{"formula": "V2Fe2PtNi3", "sg": "I4mm", "xc": "hybrid DFT (HSE06)", "remark": "doubtful: the run may have ended in a false, metastable or unconverged electronic or spin state", "DOS near EF (about ±0.4 eV) [states/eV per atom]": 0.510, "spin polarisation in the vicinity of the Fermi level [%]": -4.10, "highest spin magnetic moment among all atomic sites [Bohr magnetons]": 3.245}
{"formula": "Pd4Ag", "sg": "R-3m", "case": "neutral Pd vacancy (V_Pd) (next to 12 Pd), simulation box of 35 atoms", "xc": "HSE03", "DOS near EF (about ±0.4 eV) [states/eV per atom]": 1.018}
{"formula": "Ga2AlN2P", "sg": "P3m1", "case": "Fe atom occupying a Ga lattice site (Fe_Ga) (next to 4 N), substituted fraction x = 1/8", "xc": "DFT (LDA)", "DOS near EF (about ±0.4 eV) [states/eV per atom]": 0.208, "spin polarisation in the vicinity of the Fermi level [%]": -64.87, "total magnetic moment per cell [Bohr magnetons]": 4.251, "highest spin magnetic moment among all atomic sites [Bohr magnetons]": 3.392}
{"formula": "γ′-TiCo3", "case": "Sn atom occupying a Co lattice site (Sn_Co), substituted fraction x = 1/24", "xc": "DFT (r2SCAN)", "remark": "doubtful: the cells may differ in a second way, such as a distortion that only some of them made, so their differences needn't come from the stated change", "DOS near EF (about ±0.4 eV) [states/eV per atom]": 0.686, "spin polarisation in the vicinity of the Fermi level [%]": -75.44, "total magnetic moment per cell [Bohr magnetons]": 18.34, "highest spin magnetic moment among all atomic sites [Bohr magnetons]": 1.736}
{"formula": "MgLa2CoC", "sg": "P4/mmm", "xc": "DFT (r2SCAN)", "DOS near EF (about ±0.4 eV) [states/eV per atom]": 0.641}
{"formula": "La2PdGa10", "sg": "I4/mmm", "xc": "DFT-PBEsol", "DOS near EF (about ±0.4 eV) [states/eV per atom]": 0.293}
{"formula": "Sr2AgPdNi7Au", "sg": "P-6m2", "xc": "WC", "DOS near EF (about ±0.4 eV) [states/eV per atom]": 1.190, "spin polarisation in the vicinity of the Fermi level [%]": -47.09, "highest spin magnetic moment among all atomic sites [Bohr magnetons]": 0.500}
{"formula": "Ti3AlC", "sg": "C2/m", "case": "Sb atom occupying a Ti lattice site (Sb_Ti), substituted fraction x = 1/21", "xc": "DFT-PBEsol", "DOS near EF (about ±0.4 eV) [states/eV per atom]": 0.710}